| crystal | symmetry | method | result |
|---|---|---|---|
| C8H16Br2CuN8O2 | P21/c | r2SCAN+rVV10 | field gradient Vzz (Cu) -9.01 ×10²¹ V/m²; field gradient's asymmetry (Cu) 0.13; quadrupole coupling size (Cu) 47.9 MHz; highest NQR line (Cu) 24.0 MHz; field gradient Vzz (O) -19.1 ×10²¹ V/m²; field gradient's asymmetry (O) 0.88 |
| HoBi2O4I | #123 | r2SCAN meta-GGA | field gradient Vzz (Bi) -21.3 ×10²¹ V/m²; field gradient's asymmetry (Bi) 0.00; quadrupole coupling size (Bi) 217 MHz; highest NQR line (Bi) 36.2 MHz; field gradient Vzz (O) 6.46 ×10²¹ V/m²; field gradient's asymmetry (O) 0.82 |
| LaAg2BiO2S2 | #99 | r2SCAN meta-GGA | field gradient Vzz (Ag) 3.50 ×10²¹ V/m²; field gradient's asymmetry (Ag) 0.32; field gradient Vzz (La) 5.86 ×10²¹ V/m²; field gradient's asymmetry (La) 0.00; quadrupole coupling size (La) 29.2 MHz; highest NQR line (La) 6.25 MHz |
| AgInGeS3 | #63 | r2SCAN meta-GGA | field gradient Vzz (Ag) -17.5 ×10²¹ V/m²; field gradient's asymmetry (Ag) 0.06; field gradient Vzz (In) 12.1 ×10²¹ V/m²; field gradient's asymmetry (In) 0.03; quadrupole coupling size (In) 226 MHz; highest NQR line (In) 37.7 MHz |
| Ni7InGe2 | #139 | r2SCAN meta-GGA | field gradient Vzz (In) -2.30 ×10²¹ V/m²; field gradient's asymmetry (In) 0.00; quadrupole coupling size (In) 42.8 MHz; highest NQR line (In) 7.14 MHz; field gradient Vzz (Ge) 0.98 ×10²¹ V/m²; field gradient's asymmetry (Ge) 0.00 |
| Fe4Rh5In | #123 | r2SCAN meta-GGA | field gradient Vzz (In) -5.40 ×10²¹ V/m²; field gradient's asymmetry (In) 0.00; quadrupole coupling size (In) 101 MHz; highest NQR line (In) 16.8 MHz |
| Na2NpTiS4 | #10 | r2SCAN meta-GGA | field gradient Vzz (Ti) -3.65 ×10²¹ V/m²; field gradient's asymmetry (Ti) 0.72; quadrupole coupling size (Ti) 21.8 MHz; highest NQR line (Ti) 4.41 MHz |
| Na2LiZnBr5 | #36 | r2SCAN+rVV10 | field gradient Vzz (Li) 0.059 ×10²¹ V/m²; field gradient's asymmetry (Li) 0.32; quadrupole coupling size (Li) 0.057 MHz; highest NQR line (Li) 0.029 MHz; field gradient Vzz (Zn) -1.90 ×10²¹ V/m²; field gradient's asymmetry (Zn) 0.25 |
| Pt6ZnGa | #123 | r2SCAN meta-GGA | field gradient Vzz (Zn) 0.17 ×10²¹ V/m²; field gradient's asymmetry (Zn) 0.00; quadrupole coupling size (Zn) 0.508 MHz; highest NQR line (Zn) 0.152 MHz; field gradient Vzz (Ga) -0.17 ×10²¹ V/m²; field gradient's asymmetry (Ga) 0.00 |
| ScHfNi10 | #47 | r2SCAN meta-GGA | field gradient Vzz (Sc) 4.12 ×10²¹ V/m²; field gradient's asymmetry (Sc) 0.04; quadrupole coupling size (Sc) 21.9 MHz; highest NQR line (Sc) 4.70 MHz; field gradient Vzz (Hf) 25.2 ×10²¹ V/m²; field gradient's asymmetry (Hf) 0.05 |
| dihafnium nitride | #136 | r2SCAN meta-GGA | field gradient Vzz (Hf) 21.1 ×10²¹ V/m²; field gradient's asymmetry (Hf) 0.43; quadrupole coupling size (Hf) 1720 MHz; highest NQR line (Hf) 362 MHz; field gradient Vzz (N) -0.33 ×10²¹ V/m²; field gradient's asymmetry (N) 0.15 |
| Y2In3PaTe6 | #12 | r2SCAN+rVV10 | field gradient Vzz (Y) -0.64 ×10²¹ V/m²; field gradient's asymmetry (Y) 0.17 |
| CaAl2O(BO3)2 | R32 | r2SCAN meta-GGA | field gradient Vzz (Ca) -3.21 ×10²¹ V/m²; field gradient's asymmetry (Ca) 0.00; quadrupole coupling size (Ca) 3.16 MHz; highest NQR line (Ca) 0.678 MHz; field gradient Vzz (Al) -3.15 ×10²¹ V/m²; field gradient's asymmetry (Al) 0.00 |
| BaAgAuGeS4 | C2 | r2SCAN+rVV10 | field gradient Vzz (Ag) -16.5 ×10²¹ V/m²; field gradient's asymmetry (Ag) 0.14; field gradient Vzz (Ba) 6.78 ×10²¹ V/m²; field gradient's asymmetry (Ba) 0.38; quadrupole coupling size (Ba) 38.7 MHz; highest NQR line (Ba) 19.8 MHz |
| Sr2PdInO6 | #14 | r2SCAN meta-GGA | field gradient Vzz (Sr) -4.58 ×10²¹ V/m²; field gradient's asymmetry (Sr) 0.56; quadrupole coupling size (Sr) 33.8 MHz; highest NQR line (Sr) 5.49 MHz; field gradient Vzz (In) 0.98 ×10²¹ V/m²; field gradient's asymmetry (In) 0.74 |
| MgSi | Cmcm | r2SCAN meta-GGA | field gradient Vzz (Mg) -0.09 ×10²¹ V/m²; field gradient's asymmetry (Mg) 0.15; quadrupole coupling size (Mg) 0.452 MHz; highest NQR line (Mg) 0.135 MHz; field gradient Vzz (Si) 0.76 ×10²¹ V/m²; field gradient's asymmetry (Si) 0.85 |